crystal & space group & functional & result & lab value \\
\hline
InGaThCl6 & P-31c & r2SCAN+rVV10 shifted to the HSE06 gap & n(E ⊥ c) at 589 nm 1.94; refractive index along the c axis at 589 nm 1.88 & - \\
RaIrF$_{6}$ & R$\bar{3}$ & r2SCAN shifted to the HSE06 gap & n(E ⊥ c) at 589 nm 1.74; refractive index along the c axis at 589 nm 1.76 & - \\
Li$_{8}$Ta$_{2}$O$_{9}$ & P$\bar{1}$ & r2SCAN shifted to the HSE06 gap & n(589 nm) nearly ⊥ ab 1.87; index of refraction at 589 nm along a principal axis tilted 5° from a 1.89; refractive index at 589 nm nearly normal to the ac plane 1.90 & - \\
AuS & C2/m & r2SCAN+rVV10 shifted to the HSE06 gap & RI (λ = 589 nm, ⊥ ab plane) 2.77; refractive index along the a axis at 589 nm 4.73; index of refraction along b at a wavelength of 589 nm 5.00 & - \\
Hg$_{2}$Ta$_{2}$F$_{11}$ & C2/c & r2SCAN shifted to the HSE06 gap & n (λ = 589 nm, E nearly ⊥ bc) 1.08; index of refraction along b at a wavelength of 589 nm 1.67; refractive index n for 589 nm light polarised at 3° to the c axis 1.78 & - \\
FeZrTaO$_{6}$ & P4$_{2}$nm & r2SCAN+U shifted to the HSE06 gap & n(E ⊥ c) at 589 nm 2.21; refractive index along the c axis at 589 nm 2.33 & - \\
Rb$_{2}$Sc$_{2}$PaS$_{6}$ & C2/m & r2SCAN+rVV10 shifted to the HSE06 gap & index of refraction along b at a wavelength of 589 nm 2.07; index of refraction at 589 nm along a principal axis tilted 3° from a 2.08; n(589 nm) nearly ⊥ ab 2.10 & - \\
MnTiSb$_{2}$O$_{8}$ & Cmmm & r2SCAN+U shifted to the HSE06 gap & refractive index along the a axis at 589 nm 2.42; index of refraction along b at a wavelength of 589 nm 2.42; refractive index along the c axis at 589 nm 2.41 & - \\
CaPtCl$_{6}$ & C2/c & r2SCAN+rVV10 shifted to the HSE06 gap & index of refraction along b at a wavelength of 589 nm 2.15; refractive index n for 589 nm light polarised at 38° to the c axis 2.17; index of refraction at 589 nm along a principal axis tilted 38° from a 2.23 & - \\
RbLuZnSe$_{3}$ & Cmcm & r2SCAN+rVV10 shifted to the HSE06 gap & refractive index along the a axis at 589 nm 2.47; index of refraction along b at a wavelength of 589 nm 2.33; refractive index along the c axis at 589 nm 2.48 & - \\
C$_{11}$H$_{23}$FeN$_{2}$SSi$_{2}$ & P$\bar{1}$ & r2SCAN+rVV10 shifted to the HSE06 gap & refractive index n for 589 nm light polarised at 42° to the c axis 1.73; refractive index for 589 nm light polarised at an angle of 5° to the b-axis 1.75; refractive index n for 589 nm light polarised at 51° to the c axis 1.89 & - \\
PbBeGeO$_{4}$ & Cm & r2SCAN shifted to the HSE06 gap & index of refraction at 589 nm along a principal axis tilted 5° from a 1.94; n(589 nm) nearly ⊥ ab 1.96; index of refraction along b at a wavelength of 589 nm 1.97 & - \\
ScSiSe3 & R-3 & r2SCAN+rVV10 shifted to the HSE06 gap & n(E ⊥ c) at 589 nm 3.22; refractive index along the c axis at 589 nm 2.75 & - \\
CaHfN$_{2}$ & R$\bar{3}$m & r2SCAN shifted to the HSE06 gap & n(E ⊥ c) at 589 nm 3.13; refractive index along the c axis at 589 nm 2.97 & - \\
Na$_{3}$ScAs$_{2}$Se$_{6}$ & C2/m & r2SCAN shifted to the HSE06 gap & RI (λ = 589 nm, ⊥ ab plane) 3.21; index of refraction along b at a wavelength of 589 nm 4.51; refractive index along the a axis at 589 nm 4.51 & - \\
CdI2 & P-3m1 & r2SCAN shifted to the HSE06 gap + spin-orbit coupling & n(E ⊥ c) at 589 nm 2.36; refractive index along the c axis at 589 nm 2.33 & CdI2 (phase not stated): refractive index = 2.7 (at 600 nm) \\
LuCuS$_{2}$ & Pnma & r2SCAN shifted to the HSE06 gap & refractive index along the a axis at 589 nm 2.67; index of refraction along b at a wavelength of 589 nm 2.83; refractive index along the c axis at 589 nm 2.84 & - \\
Ag$_{3}$BiSe$_{3}$ & R3c & r2SCAN shifted to the HSE06 gap + spin-orbit coupling & n(E ⊥ c) at 589 nm 4.48; refractive index along the c axis at 589 nm 4.76 & - \\
ZnBe$_{2}$S$_{3}$ & Fdd2 & r2SCAN shifted to the HSE06 gap & refractive index along the a axis at 589 nm 2.33; index of refraction along b at a wavelength of 589 nm 2.33; refractive index along the c axis at 589 nm 2.32 & - \\
Na$_{2}$AlRh$_{2}$O$_{6}$ & C2/m & r2SCAN shifted to the HSE06 gap & n (λ = 589 nm, E nearly ⊥ bc) 1.78; refractive index n for 589 nm light polarised at 9° to the c axis 1.86; index of refraction along b at a wavelength of 589 nm 3.01 & - \\
Tl$_{3}$Y$_{2}$PuTe$_{6}$ & C2/m & r2SCAN+rVV10 shifted to the HSE06 gap & refractive index n for 589 nm light polarised at 37° to the c axis 3.18; index of refraction along b at a wavelength of 589 nm 3.21; index of refraction at 589 nm along a principal axis tilted 20° from a 3.25 & - \\
AgBSe$_{2}$ & Cc & r2SCAN shifted to the HSE06 gap & refractive index n at 589 nm for polarisation normal to (100) 2.36; refractive index along the c axis at 589 nm 2.97; index of refraction along b at a wavelength of 589 nm 3.15 & - \\
MgMo$_{2}$O$_{2}$(PO$_{4}$)$_{2}$ & P$\bar{1}$ & r2SCAN+U shifted to the HSE06 gap & refractive index n for 589 nm light polarised at 52° to the c axis 2.18; n (λ = 589 nm, E nearly ⊥ bc) 1.89; refractive index for 589 nm light polarised at an angle of 29° to the b-axis 2.07 & - \\
FrBi(SeO4)2 & R-3 & r2SCAN shifted to the HSE06 gap + spin-orbit coupling & n(E ⊥ c) at 589 nm 1.79; refractive index along the c axis at 589 nm 1.81 & - \\
tin(II) sulfide & P2$_{1}$2$_{1}$2$_{1}$ & r2SCAN+rVV10 shifted to the HSE06 gap & refractive index along the a axis at 589 nm 3.92; index of refraction along b at a wavelength of 589 nm 4.31; refractive index along the c axis at 589 nm 4.52 & SnS (orthorhombic): refractive index = 3.6 (single crystal, infrared, extrapolated to zero wavelength, excluding lattice and free-carrier parts, infrared reflection) \\
RbAgThCl$_{6}$ & P$\bar{3}$1c & r2SCAN+rVV10 shifted to the HSE06 gap & n(E ⊥ c) at 589 nm 1.70; refractive index along the c axis at 589 nm 1.68 & - \\
Cu$_{3}$ZnV$_{4}$O$_{14}$ & P1 & r2SCAN shifted to the HSE06 gap & index of refraction at 589 nm along a principal axis tilted 46° from a 1.96; refractive index for 589 nm light polarised at an angle of 44° to the b-axis 2.19; refractive index n for 589 nm light polarised at 32° to the c axis 2.20 & - \\
C$_{4}$H$_{4}$CoN$_{2}$O$_{10}$V$_{4}$ & P2$_{1}$/m & r2SCAN+rVV10 shifted to the HSE06 gap & index of refraction along b at a wavelength of 589 nm 2.98; n(589 nm) nearly ⊥ ab 2.40; index of refraction at 589 nm along a principal axis tilted 7° from a 2.47 & - \\
Er3NiGaS7 & P63 & r2SCAN shifted to the HSE06 gap & n(E ⊥ c) at 589 nm 2.60; refractive index along the c axis at 589 nm 2.68 & - \\
SrIrF$_{6}$ & R$\bar{3}$ & r2SCAN shifted to the HSE06 gap & n(E ⊥ c) at 589 nm 1.64; refractive index along the c axis at 589 nm 1.76 & - \\
C$_{10}$H$_{8}$Cl$_{2}$N$_{2}$O$_{2}$ & Cc & r2SCAN+rVV10 shifted to the HSE06 gap & index of refraction at 589 nm along a principal axis tilted 47° from a 1.71; index of refraction along b at a wavelength of 589 nm 1.83; refractive index n for 589 nm light polarised at 34° to the c axis 1.86 & - \\
C$_{18}$H$_{24}$N$_{4}$O$_{8}$S$_{2}$ & P$\bar{1}$ & r2SCAN+rVV10 shifted to the HSE06 gap & refractive index n for 589 nm light polarised at 41° to the c axis 1.54; refractive index for 589 nm light polarised at an angle of 39° to the b-axis 1.84; index of refraction at 589 nm along a principal axis tilted 34° from a 1.91 & - \\